transition-state theory on HSE06-D3(BJ)//r2SCAN+rVV10 with a ωB97M-V cluster correction gives the etch step (*Si)(*SiF)SiF2 + F2(g) → (*Si)SiF3 + *SiF2 (F2 breaking the Si-Si chain bond; once the site has reacted with 1 F2) on Si(110), with one F on each top Si atom (1.25 nm² cell) (remark: r2SCAN+rVV10 missed its lab check on barriers; a lower path may exist; for an etchant aimed at that atom, though a free one may go elsewhere) a log10 reaction rate (s⁻¹ per free site, from gas, 1 Torr, 25 °C) of 0.8, a log10 reaction rate (s⁻¹ per free site, from gas, 1 Torr, 250 °C) of 1.9, a log10 reaction rate (s⁻¹ per free site, from gas, 1 Torr, 600 °C) of 2.7 and a log10(k/s⁻¹) for barrier crossing from the adsorbed state at 25 °C of 8.6. r2SCAN on r2SCAN+rVV10 geometries predicts that the reaction Hf-O + H2S → Hf-SH + H-O of one molecule with one Hf-O bond in amorphous phase of HfSiO4 (min. found across such bonds) (remark: the same calculation in r2SCAN+rVV10 missed its lab check on reaction energies; a learned potential made the glass; the search is unsure in glasses with a metal; the attacked bond doesn't fully break) has a product-state energy with the free molecule plus empty glass as the zero of energy (negative = more stable) of -0.73 eV. PBEsol on rescaled r2SCAN geometries gives a free-standing 1.26 nm thick (100) film of Cu3Al (Pmmn) (with the a axis shorter than b, 6 atomic layers, 300 K, current along [001]) (remark: not checked against measurements) a ballistic electrical conductance per unit transverse length of 14.5 G₀/nm, a ballistic electrical conductance divided by cross-section area of 0.895 ×10¹⁵ S/m², a ratio of ballistic conductance per cross-sectional area to that of the bulk of 0.935 and a bulk-normalized conductivity (CRTA, same τ as bulk) of 0.850. rev-vdW-DF2 gives Al(N(CH3)2)I2/Al-terminated D0₂₃-ZrAl3(110) (remark: this method missed its lab check on binding energies; some starts fell apart, so it may be short-lived) a ΔG of adsorption at 200 °C and a pressure of 10 Pa, harmonic adsorbate model of -1.36 eV, a ΔG of adsorption at 300 °C and a pressure of 10 Pa, harmonic adsorbate model of -1.06 eV and a ΔG of adsorption at 400 °C and a pressure of 10 Pa, harmonic adsorbate model of -0.76 eV. detailed balance with unit sticking on RPBE//rev-vdW-DF2 predicts that the aluminum acetylacetonate species Al(acac)(CH₃)₂ on Mo(111) (acac: acetylacetonate) (remark: the same calculation in rev-vdW-DF2 missed its lab check on binding energies) has a log10(k_des/s⁻¹) at 200 °C of 7.8, a log10(k_des/s⁻¹) at 300 °C of 10.0 and a log10(k_des/s⁻¹) at 400 °C of 11.5. r2SCAN+rVV10 on rev-vdW-DF2 geometries predicts that an ordered monolayer of the silanetriol C11H27NO3Si (O-H* + R-Si(OH)3 → O-Si(OH)2R* + H2O, R = 11-aminoundecyl) on 4H-polytype SiC(0001) with every topmost Si atom bearing one OH (2-molecule cell, 4.88 molecules/nm²) (remark: not checked against measurements; on the hexagonally stacked one of this polytype's two terraces; the silanes aren't cross-linked) has a reaction energy per molecule relative to the uncoated surface and gas-phase molecules (negative = favorable) of -0.88 eV. RPBE//r2SCAN+rVV10 gives the reaction Ga-O-H* + Ti(OMe)4 → Ga-O-Ti(OMe)3* + MeOH (next cycle's ligand exchange; following O-H* + GaMe3 → O-GaMe2* + CH4 and then O-GaMe2* + H2O → O-GaMe(OH)* + CH4 and then O-GaMe(OH)* + H2O → O-Ga(OH)2* + CH4; the grafted Ga is bonded to one O and one OH of the surface) on α-cristobalite SiO2(101) with 4.9 single silanols per nm² (1.63 nm² cell) (remark: r2SCAN+rVV10 missed its lab check on barriers; the reference surface relaxed to a lower form; the starting fragment isn't quite the equation's) a saddle-point energy relative to the reactant asymptote of 0.42 eV and an E(TS) − E(adsorbed products) of 0.24 eV. LAK ΔSCF on r2SCAN geometries gives an O atom (neighbours Ga at 1.86 Å (which has 4 O), Ga at 1.91 Å (4 O), Ga at 2.06 Å (5 O); 1.6 Å from the defect) at an O vacancy (charge +2; the missing O was bonded to 2 Ga and 1 Zn; nearest metals Ga at 2.0 Å, Ga at 2.1 Å, Zn at 2.5 Å, Ga at 3.6 Å and Zn at 3.7 Å) in amorphous Ga-Zn oxide (Ga:Zn = 5:1) (remark: not checked against measurements; a learned potential made the glass; without the cell's charged background, about 0.2 eV higher per unit of positive charge) a XPS chemical shift ΔE_b of the O 1s level relative to its mean in the defect-free film of 0.78 eV. optB88-vdW on rev-vdW-DF2 geometries gives an ordered monolayer of the thiol C6H6S (R-SH → RS* + ½ H2, R = phenyl) on clean (110) facet of RuAl (2-molecule cell, 3.99 molecules/nm²) (remark: not checked against measurements; r2SCAN+rVV10's magnetism here may be an artefact; a ring has leant over, and binds through its carbons) a reaction energy per molecule relative to the uncoated surface and gas-phase molecules (negative = favorable) of -2.33 eV. r2SCAN on PBEsol geometries predicts that randomly placed Ru atoms on Al sites in Al (aluminium) (Fm-3m) (defect-to-lattice-site ratio 12.0:100) has an approximate Al share of the projected DOS at the Fermi level of 43 % and an approximate Ru share of the projected DOS at the Fermi level of 57 %. r2SCAN gives an ordered alloy with Ru on 1 of 16 W sites in W (wolfram) (Im-3m) (W15Ru (Pm-3m), neutral cell, [100] uniaxial tension with lateral and shear stresses relaxed) a strain perpendicular to both the pulling direction and [010] at 1% axial extension of -0.3 %, a strain perpendicular to both the pulling direction and [010] at 2.5% axial extension of -0.7 %, a strain perpendicular to both the pulling direction and [010] at 5% axial extension of -1.4 %, a strain perpendicular to both the pulling direction and [010] at 7.5% axial extension of -2.1 %, a strain perpendicular to both the pulling direction and [010] at 10% axial extension of -2.9 % and a strain perpendicular to both the pulling direction and [010] at 12.5% axial extension of -3.7 %. RPBE predicts that S diffusion along the (11-22)[1-100] symmetric tilt grain boundary in hcp Ru (remark: the same calculation in r2SCAN missed its lab check) has a S_Ru–V_Ru pair migration barrier along [1-100] of 2.21 eV, a S_Ru–V_Ru pair migration barrier along [11-2-3] of 1.85 eV, a migration energy of the S interstitial or interstitialcy along [1-100] of 2.36 eV and a migration energy of the S interstitial or interstitialcy along [11-2-3] of 1.78 eV. PBE0-D3(BJ)//ωB97X-D3(BJ) predicts that the gas-phase ion-pair formation e⁻ + Mo(PMe3)2 → Mo(PMe3)⁻ (as loosely held pieces) + PMe3⁺ + e⁻ (remark: not checked against measurements) has a thermochemical threshold at 0 K of 8.35 eV. r2SCAN gives an ordered alloy with Ge on 1 of 16 Cu sites in Cu (Fm-3m) (neutral Cu15Ge cell of symmetry Im-3m, in tension along [110], other stresses relaxed) a lateral strain in the [001] direction at 8.8% elongation of -8.8 % and a lateral strain in the [001] direction at 10% elongation of -10.5 %. r2SCAN+rVV10 on rescaled rev-vdW-DF2 geometries predicts that atomic S on the Ni-terminated δ-Ni2Si(100) surface (axes b < a < c, 1.9 S atoms/nm², most stable site) (remark: the same calculation in rev-vdW-DF2 missed its lab check on pure metals; the clean slab may be magnetic) has a sulfur chemisorption energy (gas reference: H2S minus H2, exothermic negative) of -1.60 eV. rev-vdW-DF2 gives the band of the bend of OH bonded to two Hf (the 5th highest in wavenumber of 5 such; one mode per cell) at the reacting site after the step O-H* + TiCl4 → O-TiCl3* + HCl on hydroxylated monoclinic HfO2(-111), with 2.3 terminal OH and 2.3 bridging OH per nm² (1.3 nm² cell) (remark: such values missed their lab check in r2SCAN+rVV10; the product may have lower forms) a harmonic vibrational frequency of 642 cm⁻¹. rev-vdW-DF2//r2SCAN+rVV10 predicts that the reaction H2(g) + C2H5* → H* + C2H6(g) (exchange with a surface group; the molecule's H atom bonds to the surface group's C atom, and the rest of the molecule stays on the surface) at a surface In atom on otherwise clean (10-10)-oriented InN surface (H on an adjacent N, 1.61 nm² surface cell) (remark: not checked against measurements) has a ΔE_ads before reaction (negative if bound) of -0.10 eV, a ΔE_rxn from the separated reactants to the separated products of 0.16 eV, an E(adsorbed products) − E(separated reactants), before desorption of -0.13 eV and an energy required to desorb the gaseous product of 0.29 eV. HSE06 predicts that the sulfur–nitrogen complex (SC–NC) in diamond (carbon) (minimum-energy configuration at every charge state) has a thermodynamic transition level ε(+2/+1) relative to the valence band maximum at a hydrostatic volumetric strain of -1.5% of 0.616 eV, a thermodynamic transition level ε(+2/+1) relative to the valence band maximum at a hydrostatic volumetric strain of +1.5% of 0.571 eV, an ε(+2/+1) − E_VBM at -2% (001) biaxial strain, lowest-energy orientation of 0.489 eV, an ε(+2/+1) − E_VBM at +2% (001) biaxial strain, lowest-energy orientation of 0.272 eV, a (+2/+1) charge transition level above the VBM at -1% strain under uniaxial stress along [110], most favorable defect orientation of 0.507 eV and a (+2/+1) charge transition level above the VBM at +1% strain under uniaxial stress along [110], most favorable defect orientation of 0.465 eV. ωB97X-D3(BJ) predicts that the product complex of the gas-phase ligand exchange AlH(CH3)2 + Al(N(CH3)2)3 → AlH(N(CH3)2)(CH3) + Al(N(CH3)2)2(CH3) (in the singlet electronic state) has a d(Al–C) for the bond formed by the reaction of 1.96 angstrom and an aluminum-carbon bond order from Mayer analysis for the bond that the reaction forms of 1.19. r2SCAN+rVV10//rev-vdW-DF2 predicts that the surface reaction CCHC(ads) → CHC(ads) + C(ads) on nitrogen-covered Rh(111) (6.0 N atoms/nm²) (in-plane cell area 1.01 nm²) (remark: not checked against measurements; the layer has a lower arrangement that the search missed; the slab's lower magnetic state isn't used) has a reaction energy for separately adsorbed reactants and products of 0.65 eV. B3LYP-D4/C-PCM gives the second intermediate in the aqueous cleavage of the Zr-O bond of Zr(OH)3-OZr(OH)3 (a cluster model of ZrO2) by HF2⁻ (4 further explicit waters, etchant at 1 mol/L, a path on which the metal first binds the new group; at this point: with the bond whole and a new group other than water on the metal) a d(Zr–O) for the bond to the leaving group of 2.156 angstrom. PBEsol ΔSCF on r2SCAN+rVV10 geometries gives an O atom (bonded to 2 Si and Ge of the surface) of reacted O2 (split into O (on Si) and O (on Ge and Si)) on bare Si0.5Ge0.5(100), with buckled dimers (p(2×2)) (coverage 0.82 per nm²) (remark: one random arrangement of the alloy; other products may be lower) an E_B(O 1s) (adsorbate-free surface E_vac = 0, calibrated to one experimental line) of 536.58 eV. LC-ωPBE-D3(BJ)/SMD//B3LYP-D4 gives the aqueous cleavage of the Si-Si bond of Si(OH)3-Si(OH)3 (a cluster model of silicon) by water (3 further explicit waters, in pure water, associative path) (remark: this method missed its lab check) a Gibbs energy change ΔG for forming the prereaction complex from the separated reactants at 25 °C of 14.1 kJ/mol, a relative Gibbs energy of intermediate 1 (adduct, 25 °C, separated reactants = 0) of 87.4 kJ/mol, a G_rel of the second TS (Si–Si bond rupture, 25 °C, zero at the isolated reactants) of 123.9 kJ/mol, a G(INT2) − G(separated reactants) at 25 °C (bond broken, new group on the center) of 83.6 kJ/mol, a free energy at 25 °C of the third activated complex (3 hydrogen transfers) with the separated reactants taken as zero of 105.0 kJ/mol and a Gibbs energy ΔG of the post-reactive complex relative to the reactants at infinite separation (25 °C) of -110.6 kJ/mol. r2SCAN gives an O atom (bonded to 3 In and 1 Zn; 2.76 Å from the defect) at an O vacancy holding one H (charge -1; as H on metal; the missing O was bonded to 4 In; nearest metals In at 2.0 Å, In at 2.0 Å, In at 2.5 Å, In at 2.5 Å and Zn at 3.4 Å) in amorphous phase of In-Ga-Zn-O with 10:1:1 cation stoichiometry (remark: such values missed their lab check; a learned potential made the glass; it may ionize in a larger cell; metals trap two of the electrons, and in HSE06 such forms are almost never as stable as charge +1) a nuclear quadrupole coupling constant C_Q of ¹⁷O of -2.80 MHz and a quadrupolar asymmetry parameter η_Q of 0.81.